Calculated properties

| Crystal | Case | Theory | Remark | Result |
|---|---|---|---|---|
| aqueous cleavage of the Si-N bond of Si(SiH3)(NH2)2-NHSiH3 (a cluster model of silicon-rich nitride) by HF with H3O⁺ | associative reaction path, 1 M etchant as a preformed complex, 3 added explicit waters | ωB97M-V/SMD//B3LYP-D4 | this method missed its lab check | reactant-complex free energy at 25 °C, referenced to the free reactants -21.7 kJ mol⁻¹; relative free energy ΔG of the adduct IM1 at 25 °C (separated reactants taken as zero) -99.4 kJ mol⁻¹; G(TS2) − ΣG(isolated reactants) for the Si–O bond-forming step at 25 °C -72.2 kJ mol⁻¹; G_rel of intermediate 2 (adduct, 25 °C, reference: reactants at infinite separation) -79.4 kJ mol⁻¹; G(INT3, adduct) − G(separated reactants) at 25 °C -66.7 kJ mol⁻¹; G(TS4) − G(separated reactants) at 25 °C (TS4 involving 2 H transfers) -64.0 kJ mol⁻¹ |
| Si–O bond cleavage in Si(OSiH3)F2-OSiH3 (SiO2 cluster model) by HF2⁻ and NH4⁺ in aqueous solution | associative reaction path, 1 M etchant as a preformed complex, 3 added explicit waters | ωB97M-V/C-PCM//B3LYP-D4 | this method missed its lab check | reactant-complex free energy at 25 °C, referenced to the free reactants 26.4 kJ mol⁻¹; first transition-state free energy referenced to the reactants at infinite separation (silicon–fluorine bond formation, 25 °C) 38.9 kJ mol⁻¹; relative free energy ΔG of the adduct IM1 at 25 °C (separated reactants taken as zero) 10.2 kJ mol⁻¹; ΔG‡ of TS2 measured from the separated reactants at 25 °C (Si–F formation with 3 H transfers) 41.4 kJ mol⁻¹; G_rel of intermediate 2 (adduct, 25 °C, reference: reactants at infinite separation) 5.8 kJ mol⁻¹; ΔG‡ for Si-O bond cleavage via TS3 measured from the separated reactants at 25 °C 17.6 kJ mol⁻¹ |
| Si-O bond breaking by H3PO4(aq) plus H3O⁺(aq) in SiO2 modeled as a Si(OH)2F-OSi(OH)3 cluster | associative reaction path, 1 M etchant as a preformed complex, 3 added explicit waters | r2SCAN-D4/SMD//B3LYP-D4 | this method missed its lab check | reactant-complex free energy at 25 °C, referenced to the free reactants -5.7 kJ mol⁻¹; first transition-state free energy referenced to the reactants at infinite separation (silicon–oxygen bond formation, 25 °C) 37.7 kJ mol⁻¹; relative free energy ΔG of the adduct IM1 at 25 °C (separated reactants taken as zero) 24.9 kJ mol⁻¹; free energy of the hydrogen-transfer transition state TS2 with respect to the isolated reactants at 25 °C 44.2 kJ mol⁻¹; G_rel of intermediate 2 (adduct, 25 °C, reference: reactants at infinite separation) 43.8 kJ mol⁻¹; ΔG‡ for Si-O bond cleavage via TS3 measured from the separated reactants at 25 °C 45.1 kJ mol⁻¹ |
| the aqueous cleavage of the Ga-As bond of GaCl2(H2O)-AsH2 (a cluster model of GaAs) by H3PO4 | 3 further explicit waters, etchant at 1 mol/L, a path on which the metal first binds the new group | r2SCAN-D4/SMD//B3LYP-D4 | this method missed its lab check; includes the metal's uptake of water; the metal may hold too few waters | reactant-complex free energy at 25 °C, referenced to the free reactants 2.8 kJ mol⁻¹; first transition-state free energy referenced to the reactants at infinite separation (gallium–oxygen bond formation, 25 °C) 35.4 kJ mol⁻¹; ΔG of the first intermediate (bond unbroken, new non-aqua ligand on the metal) vs. separated reactants at 25 °C -25.4 kJ mol⁻¹; ΔG(separated reactants → TS2) at 25 °C with 2 H transfers in TS2 23.3 kJ mol⁻¹; relative free energy of the bond-intact second intermediate bearing a new non-aqua ligand on the metal (25 °C, sum of isolated reactants set to zero) -0.8 kJ mol⁻¹; ΔG‡ for Ga-As bond cleavage via TS3 measured from the separated reactants at 25 °C 5.7 kJ mol⁻¹ |
| HF-induced Si–Si bond scission in the silicon model cluster SiH(OH)2–SiH3 in the aqueous phase | microsolvated by 3 extra waters, 1 mol/L etchant, associative route | r2SCAN-D4/SMD//B3LYP-D4 | this method missed its lab check | reactant-complex free energy at 25 °C, referenced to the free reactants 14.3 kJ mol⁻¹; G(TS1) − G(separated reactants) for Si–F bond formation with H transfer at 25 °C 46.4 kJ mol⁻¹; ΔG(INT) vs. separated reactants (adduct, 25 °C) 39.8 kJ mol⁻¹; free energy of the second transition state (Si–Si bond breaking, 3 hydrogen transfers) with respect to the isolated reactants at 25 °C 64.4 kJ mol⁻¹; Gibbs free energy of the product complex relative to the separated reactants at 25 °C -114.2 kJ mol⁻¹ |
| aqueous cleavage of the Ga-O bond of Ga(OH)2(H2O)-OZn(OH)(H2O)2 (a cluster model of an oxide of In, Ga, Zn or Sn, such as IGZO or ITO) by acid hydrolysis with H3O⁺ | hydrolysis in 1 M etchant with 3 extra explicit solvent waters | PBE0-D3(BJ)/SMD//B3LYP-D4 | this method missed its lab check; includes the metal's uptake of water; the metal may hold too few waters; forms with a further bridge, which can be much lower, were left out | reactant-complex free energy at 25 °C, referenced to the free reactants -45.2 kJ mol⁻¹; Gibbs energy of the activated complex for gallium–oxygen bond rupture minus that of the isolated reactants at 25 °C 16.4 kJ mol⁻¹; Gibbs free energy of the product complex relative to the separated reactants at 25 °C -39.3 kJ mol⁻¹ |
| aqueous cleavage of the Si-O bond of Si(C2H5)(OH)2-OSiH3 (a cluster model of a low-k film or a silane's monolayer) by HF2⁻ | microsolvated by 3 extra waters, 1 mol/L etchant, associative route | LC-ωPBE-D3(BJ)/SMD//B3LYP-D4 | this method missed its lab check | reactant-complex free energy at 25 °C, referenced to the free reactants 16.9 kJ mol⁻¹; first transition-state free energy referenced to the reactants at infinite separation (silicon–fluorine bond formation, 25 °C) 70.2 kJ mol⁻¹; ΔG(INT) vs. separated reactants (adduct, 25 °C) 57.0 kJ mol⁻¹; Gibbs free energy of TS2 (Si–O bond cleavage with H transfer) relative to the separated reactants at 25 °C 70.7 kJ mol⁻¹; Gibbs free energy of the product complex relative to the separated reactants at 25 °C 25.2 kJ mol⁻¹ |
| Zr–O bond cleavage in Zr(OH)3-OZr(OH)3 (a cluster model of ZrO2) by H2O2 in aqueous solution with the reagent's O–O bond left intact | microsolvated by 3 extra waters, 1 mol/L etchant, metal binds the entering ligand first | LC-ωPBE-D3(BJ)/SMD//B3LYP-D4 | this method missed its lab check; includes the metal's uptake of water; the metal may hold too few waters; forms with a further bridge, which can be much lower, were left out | reactant-complex free energy at 25 °C, referenced to the free reactants -40.8 kJ mol⁻¹; first transition-state free energy referenced to the reactants at infinite separation (zirconium–oxygen bond formation, 25 °C) -27.6 kJ mol⁻¹; ΔG of the first intermediate (bond unbroken, new non-aqua ligand on the metal) vs. separated reactants at 25 °C -49.1 kJ mol⁻¹; free energy of the hydrogen-transfer transition state TS2 with respect to the isolated reactants at 25 °C -49.7 kJ mol⁻¹; relative free energy of the bond-intact second intermediate bearing a new non-aqua ligand on the metal (25 °C, sum of isolated reactants set to zero) -66.9 kJ mol⁻¹; Gibbs free energy of the third transition state (Zr–O bond formation with 3 H transfers) relative to the separated reactants at 25 °C -44.3 kJ mol⁻¹ |
| the aqueous cleavage of the Si-O bond of Si(OSiH3)2(OH)-OSiH3 (a cluster model of SiO2) by OH⁻ | 3 further explicit waters, etchant at 1 mol/L, associative path | DLPNO-CCSD(T)/CBS//B3LYP-D4 plus ωB97M-V/SMD solvation | this method missed its lab check | reactant-complex free energy at 25 °C, referenced to the free reactants -23.0 kJ mol⁻¹; Gibbs energy change at 25 °C on going from the separated reactants to transition state 1 (Si-O formation accompanied by 2 H transfers) 57.3 kJ mol⁻¹; ΔG(INT) vs. separated reactants (adduct, 25 °C) 1.8 kJ mol⁻¹; Gibbs free energy change ΔG on going from the separated reactants to the second TS (Si–O scission) at 25 °C 32.7 kJ mol⁻¹; Gibbs free energy of the product complex relative to the separated reactants at 25 °C -8.8 kJ mol⁻¹ |
| aqueous-phase Si–N bond cleavage by H2O in the silicon nitride model cluster Si(OH)3-NH2 | associative mechanism, in pure water, 2 extra water molecules treated explicitly | r2SCAN-D4/SMD//B3LYP-D4 | this method missed its lab check | reactant-complex free energy at 25 °C, referenced to the free reactants -0.2 kJ mol⁻¹; Gibbs energy change at 25 °C on going from the separated reactants to transition state 1 (Si-O formation accompanied by 2 H transfers) 38.0 kJ mol⁻¹; ΔG(INT) vs. separated reactants (adduct, 25 °C) -15.7 kJ mol⁻¹; Gibbs free energy change ΔG on going from the separated reactants to the second TS (Si–N scission) at 25 °C -2.6 kJ mol⁻¹; Gibbs free energy of the product complex relative to the separated reactants at 25 °C -49.4 kJ mol⁻¹ |
| breaking of the Ge–F bond in aqueous [GeF4-F]⁻ by the OH⁻ ion | microsolvated by 3 extra waters, 1 mol/L etchant, associative route | LC-ωPBE-D3(BJ)/SMD//B3LYP-D4 | this method missed its lab check; continuum solvation is poor at so high a charge | reactant-complex free energy at 25 °C, referenced to the free reactants 43.3 kJ mol⁻¹; G(TS1) − G(separated reactants) for Ge–O bond formation with H transfer at 25 °C 49.4 kJ mol⁻¹; ΔG(INT) vs. separated reactants (adduct, 25 °C) -66.7 kJ mol⁻¹; Gibbs free energy change ΔG on going from the separated reactants to the second TS (Ge–F scission) at 25 °C -7.3 kJ mol⁻¹; Gibbs free energy of the product complex relative to the separated reactants at 25 °C -46.5 kJ mol⁻¹ |
| aqueous oxidation of the Si-H bond of Si(OSiH3)3-H (a cluster model of silicon's native oxide) by ClO⁻ | 3 extra explicit H2O, [etchant] = 1 M, multistep oxidation pathway | r2SCAN-D4/SMD//B3LYP-D4 | this method missed its lab check | reactant-complex free energy at 25 °C, referenced to the free reactants 38.0 kJ mol⁻¹; first transition-state free energy referenced to the reactants at infinite separation (silicon–oxygen bond formation, 25 °C) 40.2 kJ mol⁻¹; ΔG(INT) vs. separated reactants (adduct, 25 °C) 26.5 kJ mol⁻¹; Gibbs energy of the second transition state relative to the separated reactants (H-O forms, Si-H breaks and O-Cl breaks, 25 °C) 27.5 kJ/mol; Gibbs free energy of the product complex relative to the separated reactants at 25 °C -404.2 kJ mol⁻¹ |